Computed values

compound & symmetry & case & method & remark & result \\
\hline
Zn$_8$S$_5$Se$_3$ & P3m1, #156 & ε$_{biax}$ = +1% in the (0001) plane & PET-OMat-S+D3(BJ) (machine-learned potential) & - & strain energy 1.857 meV per atom; average of the two in-plane principal stresses (tension taken as positive) 1.414 GPa \\
WSnO$_5$ & Amm2, #38 & - & SevenNet-0 (machine-learned potential) & - & volume 14.6 Å³/atom \\
Hg$_3$Cu & P6$_3$/mmc, #194 & - & DFT (LDA) & doubtful: it includes the strain energy of another functional's geometry & energy per atom referenced to the Pm-3m structure -55.00 meV per atom \\
YAgRb$_2$Cl$_6$ & Fm-3m, #225 & using the Rb$_2$AgSbCl$_6$ cell parameters & PBE0@PBE & - & theoretical E$_{gap}$ 6.03 eV \\
H$_2$InFeO$_4$ & Pm, #6 & - & DFT-HSE06 & - & theoretical E$_{gap}$ 3.46 eV \\
Al$_4$Ga$_3$As$_7$ & R3m, #160 & R3m-type order, 29% pairs of dissimilar atoms & GFN1-xTB (tight binding) & - & bulk modulus B 63 GPa \\
InNi$_6$As & P4/mmm, #123 & - & DFT-PBE & - & enthalpy of formation -0.14 eV atom⁻¹ \\
NbTaSb$_2$ & Cm, #8 & - & DFT-PBE & - & volume 21.4 Å³/atom \\